Q: What does r²SCAN give for AlAuGa2La (Imm2)?
A: The interband part of Im ε(ω) at a photon energy of 0.5 eV is 16, the interband part of Im ε(ω) at a photon energy of 0.75 eV is 49, the interband part of Im ε(ω) at a photon energy of 1 eV is 45, the interband part of Im ε(ω) at a photon energy of 1.25 eV is 31, the interband part of Im ε(ω) at a photon energy of 1.5 eV is 28 and the interband part of Im ε(ω) at a photon energy of 2 eV is 27.

Task: estimate the r²SCAN result for Cu2HfPd6 (C2/m).
Answer: interband part of Im ε(ω) at a photon energy of 3 eV 14 and interband part of Im ε(ω) at a photon energy of 5 eV 7.3

Q: What does r²SCAN give for AuBaGaPdSn (P4/nmm)?
A: The interband part of Im ε(ω) at a photon energy of 3 eV is 5.5 and the interband part of Im ε(ω) at a photon energy of 5 eV is 6.9.

Q: What does r²SCAN give for S8ZnZr4 (R-3m)?
A: The interband part of Im ε(ω) at a photon energy of 0.5 eV is 10, the interband part of Im ε(ω) at a photon energy of 0.75 eV is 11, the interband part of Im ε(ω) at a photon energy of 1 eV is 4.3, the interband part of Im ε(ω) at a photon energy of 1.25 eV is 3.4, the interband part of Im ε(ω) at a photon energy of 1.5 eV is 1.7 and the interband part of Im ε(ω) at a photon energy of 2 eV is 1.1.

Q: What does r²SCAN give for Au4BaMgSn2 (R-3m)?
A: The interband part of Im ε(ω) at a photon energy of 0.5 eV is 49, the interband part of Im ε(ω) at a photon energy of 0.75 eV is 85, the interband part of Im ε(ω) at a photon energy of 1 eV is 57, the interband part of Im ε(ω) at a photon energy of 1.25 eV is 36, the interband part of Im ε(ω) at a photon energy of 1.5 eV is 25 and the interband part of Im ε(ω) at a photon energy of 2 eV is 16.

Q: What does r²SCAN give for B2GaInNb4 (P-6m2)?
A: The interband part of Im ε(ω) at a photon energy of 0.5 eV is 40, the interband part of Im ε(ω) at a photon energy of 0.75 eV is 34, the interband part of Im ε(ω) at a photon energy of 1 eV is 33, the interband part of Im ε(ω) at a photon energy of 1.25 eV is 26, the interband part of Im ε(ω) at a photon energy of 1.5 eV is 22 and the interband part of Im ε(ω) at a photon energy of 2 eV is 16.

Q: What does r²SCAN give for GaNiSb (F-43m)?
A: The interband part of Im ε(ω) at a photon energy of 0.5 eV is 18, the interband part of Im ε(ω) at a photon energy of 0.75 eV is 15, the interband part of Im ε(ω) at a photon energy of 1 eV is 15, the interband part of Im ε(ω) at a photon energy of 1.25 eV is 16, the interband part of Im ε(ω) at a photon energy of 1.5 eV is 16 and the interband part of Im ε(ω) at a photon energy of 2 eV is 33.

Q: What does r²SCAN give for AgAuCa4N (Cmcm)?
A: The interband part of Im ε(ω) at a photon energy of 0.5 eV is 13, the interband part of Im ε(ω) at a photon energy of 0.75 eV is 16, the interband part of Im ε(ω) at a photon energy of 1 eV is 18, the interband part of Im ε(ω) at a photon energy of 1.25 eV is 33, the interband part of Im ε(ω) at a photon energy of 1.5 eV is 14 and the interband part of Im ε(ω) at a photon energy of 2 eV is 7.2.

Q: What does r²SCAN+U give for GaCr2O6 (P42/mnm)?
A: The interband part of Im ε(ω) at a photon energy of 3 eV is 1.5 and the interband part of Im ε(ω) at a photon energy of 5 eV is 5.8.

Task: estimate the r²SCAN result for RuIr2Ga3 (Cmmm).
Answer: interband part of Im ε(ω) at a photon energy of 3 eV 13 and interband part of Im ε(ω) at a photon energy of 5 eV 6.9

Task: estimate the r²SCAN result for Gd3In (Pm-3m).
Answer: interband part of Im ε(ω) at a photon energy of 0.5 eV 39, interband part of Im ε(ω) at a photon energy of 0.75 eV 39, interband part of Im ε(ω) at a photon energy of 1 eV 36, interband part of Im ε(ω) at a photon energy of 1.25 eV 31, interband part of Im ε(ω) at a photon energy of 1.5 eV 28 and interband part of Im ε(ω) at a photon energy of 2 eV 16

Q: What does r²SCAN give for In2LaMg (P4/mmm)?
A: The interband part of Im ε(ω) at a photon energy of 0.5 eV is 29, the interband part of Im ε(ω) at a photon energy of 0.75 eV is 25, the interband part of Im ε(ω) at a photon energy of 1 eV is 27, the interband part of Im ε(ω) at a photon energy of 1.25 eV is 44, the interband part of Im ε(ω) at a photon energy of 1.5 eV is 49 and the interband part of Im ε(ω) at a photon energy of 2 eV is 21.

Q: What does r²SCAN give for AlYZn11 (C2/m)?
A: The interband part of Im ε(ω) at a photon energy of 0.5 eV is 46, the interband part of Im ε(ω) at a photon energy of 0.75 eV is 37, the interband part of Im ε(ω) at a photon energy of 1 eV is 41, the interband part of Im ε(ω) at a photon energy of 1.25 eV is 37, the interband part of Im ε(ω) at a photon energy of 1.5 eV is 41 and the interband part of Im ε(ω) at a photon energy of 2 eV is 45.

Task: estimate the r²SCAN result for AsSSc2 (P63/mmc).
Answer: interband part of Im ε(ω) at a photon energy of 3 eV 6.1 and interband part of Im ε(ω) at a photon energy of 5 eV 8.1

Task: estimate the r²SCAN result for Pt3RhSn4 (P2/m).
Answer: interband part of Im ε(ω) at a photon energy of 0.5 eV 17, interband part of Im ε(ω) at a photon energy of 0.75 eV 11, interband part of Im ε(ω) at a photon energy of 1 eV 13, interband part of Im ε(ω) at a photon energy of 1.25 eV 21, interband part of Im ε(ω) at a photon energy of 1.5 eV 20 and interband part of Im ε(ω) at a photon energy of 2 eV 9.1

Task: estimate the r²SCAN result for AgInScZr (F-43m).
Answer: interband part of Im ε(ω) at a photon energy of 0.5 eV 53, interband part of Im ε(ω) at a photon energy of 0.75 eV 54, interband part of Im ε(ω) at a photon energy of 1 eV 34, interband part of Im ε(ω) at a photon energy of 1.25 eV 26, interband part of Im ε(ω) at a photon energy of 1.5 eV 19 and interband part of Im ε(ω) at a photon energy of 2 eV 14